Calculated properties

Mg2Pt9Ru (P4/mmm)
functional: rev-vdW-DF2
ΔEf: -0.38 eV/atom

Hf2TaFe4Ge4 (hafnium tantalum iron germanide) (Immm)
functional: r²SCAN
remark: doubtful
ΔEf: -0.26 eV/atom

SrCa2Pt9 (R-3m)
functional: r²SCAN
remark: doubtful: it includes the strain energy of another functional's geometry
ΔEf: -0.82 eV/atom

HgNiC4N4S4 (I-4)
functional: GGA-PBEsol
ΔEf: 0.28 eV/atom

Ca2ScTaO6 (calcium scandium tantalum oxide) (P4/mmm)
functional: GGA-PBEsol
ΔEf: -3.15 eV/atom

Cu2NaKRb2P2 (Pm)
functional: HSE06
ΔEf: -0.34 eV/atom

MgCdCo2Te4 (magnesium cadmium cobalt telluride) (I-4m2)
functional: HSE06
remark: doubtful: it includes the strain energy of another functional's geometry
ΔEf: -0.36 eV/atom

VPdGa intermetallic (P6_3/mmc)
functional: r²SCAN
remark: not the ground state; doubtful
ΔEf: -0.33 eV/atom

UPt4Ag intermetallic (F-43m)
functional: PET-OMat-S (machine-learned potential)
ΔEf: -0.55 eV/atom

V3GaO8 (vanadium gallium oxide) (Cm), spin-polarized, FM
functional: r²SCAN
ΔEf: -2.50 eV/atom

Zr2Co2Ni intermetallic (Immm)
functional: TM
remark: doubtful: it includes the strain energy of another functional's geometry
ΔEf: -0.28 eV/atom

YCd4 intermetallic (Pmma)
functional: HSE06
ΔEf: -0.25 eV/atom